Computed values

- reaction Co(CO)3(NO)* → Co(CO)3* + NO* on Al/Co-terminated CoAl(110) precovered with 4.4 H per nm², A = 0.91 nm²: rev-vdW-DF2 (remark: this method missed its lab check on clean surfaces' barriers; the program warned about an electronic state) reaction barrier measured from the adsorbed reactant 0.72 eV, energy of the activated complex relative to the reactant in the gas phase -2.10 eV
- dipalladium silicide (Pd2Si) (space group P-62m, #189), vacancy-mediated tin diffusion, substituting for Pd, as a complex with a vacant Pd site: PBEsol on r2SCAN geometries (remark: not checked against measurements; the host rearranges differently round the pair and the lone vacancy) solute–vacancy binding energy (positive = attractive) 0.38 eV
- wurtzite GaN with Mg on 18.8% of the cation sites and compensating vacancies on 6.25% of the N sites, zero stress, single Ga39Mg9N45 SQS, lowest-energy unconstrained switching path found, 48 f.u. reversed: DFT-r2SCAN (remark: not checked against measurements) polarisation switching barrier 78.1 meV per formula unit
- amorphous InGaO_x (In/Ga = 1/2), O atom (bonded to 1 In and 2 Ga; 3.23 Å from the defect) (the higher in coupling of 2 such) at an O vacancy (charge 0; the missing O was bonded to 3 Ga; nearest metals Ga at 1.5 Å, Ga at 1.6 Å, Ga at 2.6 Å, In at 3.1 Å and Ga at 3.4 Å): HSE06 on r2SCAN geometries (remark: such values missed their lab check; a learned potential made the glass) oxygen-17 quadrupolar coupling C_Q 6.67 MHz
- ruthenium metal (Ru) (space group P63/mmc, #194), cleavage through a sheet of Nb on Ru sites in the (0001) plane, 1 Nb per 4 primitive in-plane unit cells (planar density 3.95 × 10¹⁴ cm⁻²), electrically neutral cell, fracture plane between layers 2.13 Å apart, Nb inside the crystal before fracture: DFT-r2SCAN net Bader charge of niobium 1.31 e, d_min(Nb-Ru) 2.704 Å, expansion perpendicular to the sheet 0.05 Å
- enol-Hacac(ads) on pristine GaP(110), molecular adsorption, coverage 0.80 nm⁻²: ωB97M-V//r2SCAN+rVV10 (remark: the same calculation in r2SCAN+rVV10 missed its lab check) ΔE_ads (negative means binding) -1.22 eV
- p(2×2) asymmetric-dimer reconstruction of clean Ge(100), N atom (bonded to 3 Si, and to Ge of the surface) of intact adsorbed trisilylamine, θ = 0.78 nm⁻²: PBEsol ΔSCF on r2SCAN+rVV10 geometries (remark: not checked against measurements; at best metastable, as a reacted form is lower) XPS chemical shift of N 1s vs. N bonded to 3 Si in SiH3(NSi2H6)(g) -0.44 eV
- clean Cu(110), ordered monolayer of the amine C4H11N (R-NH2 → RNH2*, R = butyl), molecules packed at 5.58 per nm², 1 to a cell: rev-vdW-DF2 (remark: not checked against measurements; a thicker slab binds a little more weakly) per-molecule reaction energy ΔEr (from the uncoated surface and gaseous reactant, ΔEr < 0 favorable) -0.99 eV, area-normalized reaction energy with respect to the uncoated substrate and the vapor (negative values favorable) -5.5 eV/nm²
- the gas-phase abstraction Cu(P(CH3)3)(acac) + Cl → Cu(CH3C(O)CHC(CH2)O)(P(CH3)3) + HCl, acac: acetylacetonate: ωB97X-D3(BJ) reaction entropy ΔSr (298 K, 1 bar) 23.9 J/(mol K), reaction zero-point energy change ΔE_ZPE -17.3 kJ mol⁻¹
- amorphous mixed oxide of indium, gallium and zinc in the atomic proportions 2:1:2, O atom (bonded to 1 Ga and 2 Zn; to 1 Ga and 3 Zn without the defect; 3.22 Å from the defect) at an O vacancy holding two H (charge +2; as one H on metal and a hydroxyl; the missing O was bonded to 1 In, 1 Ga and 1 Zn; nearest metals Ga at 1.7 Å, In at 2.3 Å, Zn at 2.4 Å, In at 3.3 Å and Zn at 3.4 Å): DFT-r2SCAN (remark: such values missed their lab check; a learned potential made the glass) oxygen-17 quadrupolar coupling C_Q -4.30 MHz, electric field gradient asymmetry parameter 0.83
- Si0.5Ge0.5(100) with OH at each dimer's Si site and H at its Ge site, arranged on alternate sides of the dimer row, band of the O-H stretch of weakly hydrogen-bonded OH bonded to Si (2 modes per cell) at the reacting site after the step O-H* + SiMe3(NMe2) → O-SiMe3* + HNMe2, simulation cell of 1.2 nm²: DFT-PBEsol (remark: not checked against measurements; one random arrangement of the alloy; the product may have lower forms) IIR per cell (E ⊥ surface) 59 km/mol
- rocksalt lead(II) selenide, tungsten interstitial defect (W_i): r2SCAN+rVV10 (remark: the spin is unsure; a lower state may be missing) no. of unpaired electrons for defect charge +4 2, no. of unpaired electrons for defect charge +3 3, local magnetic moment on the W atom in charge state +4, within its PAW sphere 1.48 μB, local magnetic moment on the W atom in charge state +3, within its PAW sphere 1.90 μB
- SiO2 on polar Al0.25Ga0.75N surfaces, O atom (bonded to 1 Si at 1.63 Å and 2 Ga at 1.93 to 2.06 Å; 1.8 Å from the defect's centre; 0.6 Å into the amorphous SiO2 from the interface at the metal face (0001) of Al0.25Ga0.75N) at a Ga dangling bond (backed by three N) with added F (charge 0; at the interface at the metal face (0001) of Al0.25Ga0.75N) in a stack: HSE06 ΔSCF (remark: atoms' shifts narrowly missed their lab check; one small model of the interface; the passivant doesn't stay bonded at the defect; the defect has rebonded away from its first site) O 1s BE shift vs. the same atom without the defect 0.89 eV
- oxygen vacancy with incorporated nitrogen near the interface between amorphous HfO2 and the amorphous InGaZn4O7 beneath it, depth in a-InGaZn4O7 = 2.7 Å, relative to interface 1: DFT-HSE06 (remark: one site in one model; the defect moves or rebonds away from this site; its depth differs with its charge) total spin magnetisation in charge state +3 0.00 μB, distance from the N atom to its nearest bonded neighbor, O, in the +3 charge state 1.401 Å, net atomic charge on the N atom from IAO population analysis, charge state +3 -0.23 e
- amorphous GaZnO_x (Ga/Zn = 1/5), Ga atom (bonded to 5 O; to 4 O without the defect; 3.47 Å from the defect) at an O vacancy holding two H (charge +2; as one H on metal and a hydroxyl; the missing O was bonded to 1 Ga and 3 Zn; nearest metals Ga at 1.8 Å, Zn at 1.9 Å, Zn at 2.5 Å, Ga at 3.2 Å and Zn at 3.2 Å): HSE06 on r2SCAN geometries (remark: such values missed their lab check; a learned potential made the glass) ⁷¹Ga C_Q 9.6 MHz
- rhombohedral perovskite lanthanum aluminum oxide, nitrogen-for-oxygen substitution adjacent to a vacant aluminum site (N_O–Va_Al), charge +1, C1 symmetry, local vibrational mode: the highest of 2, mainly a stretch of O-N: HSE06 at r2SCAN's lattice (remark: its lab check passed, but had no case like this) harmonic wavenumber 1181 cm⁻¹
- zirconium disilicide (ZrSi2) (space group Cmcm, #63), vacancy-mediated antimony diffusion, Si-site substitution with a V_Si partner, c < a < b setting: PBEsol on r2SCAN geometries (remark: the same calculation in r2SCAN missed its lab check) activation energy of diffusion at a fixed vacancy concentration 0.70 eV
- A-type lanthanum(III) oxide, silicon-for-lanthanum substitution adjacent to a vacant oxygen site (Si_La–Va_O), charge 0, spin 1/2, on the O site with 4 La at a mean 2.39 Å, about Cs symmetry, nucleus: O with 4 La at 2.36 to 2.41 Å, 4.66 Å from the atom with the most spin: DD-PBE0 on HSE06 geometries (remark: this charge is never the stable one; the sign means little, as η is near 1) eQV_zz/h at the ¹⁷O nucleus -0.57 MHz
- H/Si(110) at a coverage of one H on every top-layer Si atom, etch step (*Si)(*SiH)2Si(OH) + HF(g) → (*SiH)2SiF(OH) + *SiH (HF breaking the Si-Si back bond), in-plane cell area of 1.25 nm²: transition-state theory on RPBE//r2SCAN+rVV10 (remark: r2SCAN+rVV10 missed its lab check on barriers) log10 of the rate of passage through the TS in s⁻¹ per free site from the gas-phase reactant at 1 Torr and 25 °C -26.6, log10 of the rate of passage through the TS in s⁻¹ per free site from the gas-phase reactant at 1 Torr and 250 °C -13.8, log10 of the rate of passage through the TS in s⁻¹ per free site from the gas-phase reactant at 1 Torr and 600 °C -6.8, log10(k/s⁻¹) for barrier crossing from the adsorbed state at 25 °C -20.3, log10(k/s⁻¹) for barrier crossing from the adsorbed state at 250 °C -6.2
- gas-phase protolysis MoH2Cp2 + (CH3)2NNH2 → MoH(CH3N(CH3)NH)Cp2 + H2: PW6B95-D3(BJ)//ωB97X-D3(BJ) (remark: the same calculation in ωB97M-V missed its lab check on transition metals' reaction enthalpies) ΔrH(298 K) 53.3 kJ mol⁻¹
- Ti(N(CH3)2)4 adsorbed on Si-terminated C54-TiSi2(111) precovered with 7.7 CH3 per nm², A = 1.82 nm²: rev-vdW-DF2 (remark: the surface itself rearranges) total net Bader charge summed over the adsorbate atoms 0.00 e, change in work function due to adsorption -0.05 eV, highest harmonic wavenumber of the adsorbate 3009 cm⁻¹
- zinc-blende ZnS(110) with as many H2S as top-layer Zn, one in three dissociated to SH and H, surface S atom (bonded to H and Zn, and to Zn of the adsorbate; 0.1 Å below the adsorbate-free surface's top heavy atom; one of 2 alike) beside the adsorbed product of the step S-H* + ZnEt2 → S-ZnEt* + C2H6, θ = 0.82 nm⁻²: HSE06 ΔSCF on r2SCAN+rVV10 geometries (remark: its lab check passed, but had no case like this; the surface is metastable, as it has a lower form; the product may have lower forms) S 2p3/2 BE (vs. E_vac of the adsorbate-free surface, one-point calibration to experiment) 167.00 eV, S 2p3/2 core-level shift with respect to the substrate line 0.64 eV
- Si-Si bond cleavage in Si(SiH3)(OH)2-SiH3 (a cluster model of silicon) by F⁻ in aqueous solution, 1 M etchant, 2 more waters treated explicitly, associative channel: PBE0-D3(BJ)/SMD//B3LYP-D4 (remark: this method missed its lab check; the change with temperature is unreliable) log10 of the per-bond transition state theory rate in s⁻¹ at 80 °C in 1 M etchant 6.1
- zirconium mononitride (ZrN) (space group Fm-3m, #225), palladium-for-nitrogen substitution (Pd_N): RPBE on r2SCAN geometries (remark: not checked against measurements) heat of solution of palladium (references: bulk Pd, N2) 5.26 eV
- hexagonal gallium(III) nitride, manganese-for-gallium substitution adjacent to a vacant gallium site (Mn_Ga–Va_Ga), charge -3, spin 2, about Cs symmetry, nucleus: Ga with 4 N at 1.92 to 1.96 Å, 3.19 Å from the atom with the most spin, mean of 2 alike: DFT-HSE06 (remark: may be spin-contaminated) ⁶⁹Ga quadrupole coupling constant -7.83 MHz, asymmetry parameter η 0.65, site spin magnetisation (Voronoi-cell integration) 0.009 electrons, s contribution to the site's PAW-sphere spin magnetisation 0.002 electrons, site-projected net spin of p character (PAW sphere) 0.003 electrons, d-orbital spin population in the atom's PAW sphere 0.003 electrons
- α-cristobalite SiO2(101) with 2.4 OSiMe3 and 2.4 OH per nm², one impact of a neutral 50 eV Ar atom, incident along the normal, on a line that passes 1.79 Å from H 0.4 Å above the top and 1.19 Å from H 0.1 Å below the top, slab at 0 K, depths below the host's highest atom, negative above it: r2SCAN molecular dynamics (remark: one trajectory, not a mean) distance between the projectile and the closest atom at time 0.8 fs 3.00 Å, distance between the projectile and the closest atom at time 5 fs 2.64 Å, distance between the projectile and the closest atom at time 9.2 fs 2.22 Å, distance between the projectile and the closest atom at time 13.4 fs 1.81 Å, distance between the projectile and the closest atom at time 17.7 fs 1.68 Å, distance between the projectile and the closest atom at time 22 fs 1.84 Å
- (0001) face of β-Si3N4 bearing 6.0 NH2 and 6.0 NH per 100 Å², reaction N-SiF3* + NH3 → N-SiF2(NH2)* + HF (co-reactant's ligand exchange; following N-H* + SiF4 → N-SiF3* + HF; the grafted Si is bonded to one NH of the surface), simulation cell of area 1.50 nm²: HSE06-D3(BJ)//r2SCAN+rVV10 with a CCSD(T) cluster correction (remark: r2SCAN+rVV10 missed its lab check on barriers) activation energy Ea measured from the adsorbed state 1.00 eV, energy of the transition state with respect to the infinitely separated reactants 0.53 eV, transition-state energy relative to the adsorbed products 0.30 eV, effective activation barrier E_eff (maximum height of any state above any preceding state, desorption included) 1.34 eV
- pre-reaction complex of the gas-phase protolysis WO(CH3O)3Cl + CH3OH → WO(CH3O)4 + HCl, multiplicity = 1: PW6B95-D3(BJ)//ωB97X-D3(BJ) (remark: not checked against measurements) enthalpy at 298 K with respect to the infinitely separated reactants -56.8 kJ mol⁻¹
- Ni adatom on Rh(110): transition-state theory on PBEsol (remark: the same calculation in r2SCAN+rVV10 missed its lab check on barriers) adatom hop rate per path along the easy diffusion direction at 25 °C 1400 s⁻¹, adatom hop rate per path along the easy diffusion direction at 100 °C 100000 s⁻¹, adatom hop rate per path along the easy diffusion direction at 250 °C 1.2e+07 s⁻¹, adatom hop rate per path along the easy diffusion direction at 400 °C 1.8e+08 s⁻¹
- bare MgO(100), one impact of a neutral 25 eV H atom, incident along the normal, on a line that passes 1.09 Å from O at the top and 1.11 Å from Mg at the top, slab at 0 K, depths below the host's highest atom, negative above it: r2SCAN molecular dynamics (remark: the slab is thin for this impact; one trajectory, not a mean) depth of the impinging particle after 5.8 fs of simulation time 0.64 Å, depth of the impinging particle after 6.7 fs of simulation time 1.23 Å, depth of the impinging particle after 13.2 fs of simulation time 3.33 Å, depth of the impinging particle after 18.4 fs of simulation time 4.56 Å, depth of the impinging particle after 20.2 fs of simulation time 5.42 Å, depth of the impinging particle after 27.8 fs of simulation time 9.65 Å
- amorphous GaZnO_x (Ga/Zn = 5/1), Ga atom (bonded to 4 O; 2.98 Å from the defect) at an O vacancy (charge +2; the missing O was bonded to 3 Ga; nearest metals Ga at 1.9 Å, Ga at 2.6 Å, Ga at 2.8 Å, Ga at 3.0 Å and Ga at 3.0 Å): DFT-r2SCAN (remark: such values missed their lab check; a learned potential made the glass; includes a lasting rearrangement of the glass) ⁷¹Ga C_Q 18.5 MHz, electric field gradient asymmetry parameter 0.48
- amorphous mixed oxide of indium, gallium and zinc in the atomic proportions 3:1:2, O atom (of a hydroxyl; neighbours In at 2.08 Å (which has 6 O), In at 2.13 Å (6 O), Zn at 2.15 Å (5 O); H at 1.005 Å; 1.01 Å from the defect) at interstitial H (charge +1; as a hydroxyl; nearest metals In at 2.5 Å, Ga at 2.5 Å, In at 2.6 Å, In at 2.7 Å and Zn at 2.8 Å): DFT-r2SCAN (remark: such values missed their lab check; a learned potential made the glass) oxygen-17 quadrupolar coupling C_Q -4.28 MHz, electric field gradient asymmetry parameter 0.60